At the r2SCAN level, CoRhAl2 [Fm-3m, No. 225] shows a net moment of 0.00 μB/atom.
According to r2SCAN, Dy3Ru2Ge3 [Cmcm] has a field gradient Vzz (Ru) of -5.82 ×10²¹ V/m², a field gradient's asymmetry (Ru) of 0.51, a quadrupole coupling size (Ru) of 64.8 MHz and a highest NQR line (Ru) of 18.6 MHz.
According to r²SCAN+rVV10, ScSnTe3 [P21/m] has a mean interband ε2 from 800 to 2500 nm of 11.
According to r2SCAN, Y2AgAl8 [P4/mmm, No. 123] has a states at the Fermi level per eV per atom of its element (Y 4d) of 0.47, a states at the Fermi level per eV per atom of its element (Ag 4d) of 0.084 and a states at the Fermi level per eV per atom of its element (Al 3p) of 0.23.
According to r2SCAN, Ca2Rh3Ir [R-3m, No. 166] has a site moments (Rh) of 0.17 μB and a site moments (Ir) of 0.28 μB.
According to r2SCAN, Li2Ca3BiO6 [C2/m, No. 12] has an energy of formation of -2.35 eV/atom.
At the r2SCAN level, Ba3Pa2PuN6 [C2/m, No. 12] shows a volume of 18.3 Å³/atom.
At the r2SCAN level, YNbSn [P4/nmm] shows an elastic constant (C11) of 114 GPa, an elastic constant (C12) of 109 GPa, an elastic constant (C13) of 60.9 GPa, an elastic constant (C33) of 170 GPa, an elastic constant (C44) of 51.8 GPa and an elastic constant (C66) of 94.5 GPa.